amorphous InGaZnO4 (cooled at 3 K/ps), Ga atom (bonded to 4 O; 3.63 Å from the defect) at interstitial H (charge -1; as H on metal; nearest metals Zn at 1.6 Å, In at 1.8 Å, In at 3.4 Å, In at 3.4 Å and Zn at 3.4 Å) by HSE06 on r2SCAN geometries (remark: such values missed their lab check; a learned potential made the glass; usually not the lowest form at this charge; includes a lasting rearrangement of the glass) => quadrupole coupling C_Q of ⁷¹Ga 23.4 MHz